Computed values

HSE06 gives a slab model of the (110) surface of Sc2FePt (t ≈ 11 Å, outermost Fe atoms replaced with Cu) an electron work function of 3.85 eV. B1WC predicts that a neutral vacancy on the Se sublattice (VSe) (site 6 of 7) in MgZn6Se7 (space group R3m) (calculated in a cell of 42 atoms) has a computed max. energy gap near E_F of 2.256 eV and a computed energy of the lowest unoccupied state relative to the highest occupied state of 2.256 eV.